Crystal & Case & Functional & Remark & Mean Born dynamical charge of La [e] & Mean Born dynamical charge of Hf [e] & Mean Born dynamical charge of P [e] & Mean Born dynamical charge of O [e] \\
\hline
tetragonal (P42/nmc) HfO$_2$ co-doped with 3.12 at.% La and 3.12 at.% P (cation basis) & stress-free, one quasi-random Hf30LaPO64 cell & r2SCAN+rVV10 & the tetragonal cell is distorted, and is tetragonal only on average & 4.21 & 5.23 & 4.05 & -2.58 \\